DFT results

formula, case, method, result
dissociation step Mo(HCl)(NH)(ad) → Mo(NH)(ad) + HCl(ad) on β-Mo2N(001) with mixed Mo/N termination, -, rev-vdW-DF2, "stretched Mo-Cl bond length in the TS geometry (bond breaking) 3.16 Å; ν‡ (magnitude of the imaginary frequency, fixed slab) 79 1/cm; total net Bader charge of the adsorbed species in the TS geometry -0.42 e; zero-point energy correction to the forward activation energy -0.01 eV"
reaction Mo((CH3)3CN)2Cl2* + Zn* → Mo((CH3)3CN)2Cl* + ZnCl* on Mo(110) precovered with 14.3 Zn per nm², in-plane cell area 1.75 nm², rev-vdW-DF2, "stretched Mo-Cl bond length in the TS geometry (bond breaking) 2.72 Å; TS Cl···Zn distance (bond formation) 2.86 Å; ν‡ (magnitude of the imaginary frequency, fixed slab) 14 1/cm; total net Bader charge of the adsorbed species in the TS geometry -0.80 e"